When Li2La2Si3 [Cmcm] is calculated with DFT-r2SCAN, the elastic constant (C44) is 37.4 GPa, the elastic constant (C55) is 65.1 GPa and the elastic constant (C66) is 51.9 GPa. We ran DFT-r2SCAN on tetragonal Ba₂Pd₃ZnGe₄ [P-4m2, No. 115] and found that its elastic constant (C11) is 129 GPa, its elastic constant (C12) is 46.0 GPa, its elastic constant (C13) is 62.2 GPa, its elastic constant (C33) is 106 GPa, its elastic constant (C44) is 40.5 GPa and its elastic constant (C66) is 19.7 GPa. We ran DFT-r2SCAN on tetragonal Ti₃Au₄Sn₄ [I-42m, No. 121] and found that its elastic constant (C11) is 138 GPa, its elastic constant (C12) is 94.9 GPa, its elastic constant (C13) is 89.8 GPa, its elastic constant (C33) is 133 GPa, its elastic constant (C44) is 48.9 GPa and its elastic constant (C66) is 52.4 GPa. We ran DFT-r2SCAN on CuGa3As2Se2 [P-4m2] and found that its elastic constant (C11) is 132 GPa, its elastic constant (C12) is 27.4 GPa, its elastic constant (C13) is 53.3 GPa, its elastic constant (C33) is 104 GPa, its elastic constant (C44) is 49.4 GPa and its elastic constant (C66) is 26.1 GPa. We ran DFT-r2SCAN on orthorhombic LaSc₂O₄ [Cmcm, No. 63] and found that its elastic constant (C44) is 93.9 GPa, its elastic constant (C55) is 84.2 GPa and its elastic constant (C66) is 105 GPa. When tetragonal ZrPd₂Pt₅ [I4/mmm, No. 139] is calculated with DFT-r2SCAN, the elastic constant (C11) is 277 GPa, the elastic constant (C12) is 208 GPa, the elastic constant (C13) is 189 GPa, the elastic constant (C33) is 291 GPa, the elastic constant (C44) is 98.5 GPa and the elastic constant (C66) is 98.9 GPa. We ran r²SCAN+U on rhombohedral cobalt orthotellurate [R3, No. 146] and found that its elastic constant (C15) is 0.2 GPa. We ran DFT-r2SCAN on Mg3PdPt2Ga3 [P-62m] and found that its elastic constant (C11) is 188 GPa, its elastic constant (C12) is 95.2 GPa, its elastic constant (C13) is 93.4 GPa, its elastic constant (C33) is 85.6 GPa and its elastic constant (C44) is 58.5 GPa. When triclinic Hg₂P₂O₇·2H₂O [P-1, No. 2] is calculated with DFT-r2SCAN, the elastic constant (C24) is 2.1 GPa, the elastic constant (C25) is 0.5 GPa, the elastic constant (C26) is 11.0 GPa, the elastic constant (C34) is 3.9 GPa, the elastic constant (C35) is 5.5 GPa and the elastic constant (C36) is 1.2 GPa. We ran DFT-r2SCAN on monoclinic Sc₃Au₂Al₄ [C2/m, No. 12] and found that its elastic constant (C46) is -2.4 GPa. When monoclinic AgAuSe [C2/m, No. 12] is calculated with DFT-r2SCAN, the elastic constant (C46) is -3.3 GPa. When rhombohedral Hf₂AlN [R-3m, No. 166] is calculated with DFT-r2SCAN, the elastic constant (C11) is 315 GPa, the elastic constant (C12) is 67.4 GPa, the elastic constant (C13) is 103 GPa, the elastic constant (C33) is 263 GPa, the elastic constant (C44) is 91.6 GPa and the elastic constant (C14) is 38.7 GPa.